Calculated properties

Formula	System	Method	Remark	log10 of the uptake rate ratio of Ru(0001) to SiOCH at 250 °C	log10 of the uptake rate ratio of Ru(0001) to SiOCH at 350 °C
bare Ru(0001) surface versus a methylated amorphous SiO2 surface used to model SiOCH, with 2.8 Si-CH3 and 1.4 OH per nm²	initial uptake of bis(ethylcyclopentadienyl)ruthenium after the inhibitor 1,2-ethanedithiol (100 Pa; a full layer wherever it stays), precursor partial pressure 10 Pa	transition-state theory on optB88-vdW//r²SCAN+rVV10 (no better than guessing on published processes)	r2SCAN+rVV10 missed its lab check on sticking probabilities; first steps on ideal surfaces, not a film's selectivity; one patch of a glass that a learned potential made; the slab may have a lower form; this approach missed its lab check on selectivity; uptake on Ru(0001) is rough; uptake on SiOCH may be too high	8.2	6.0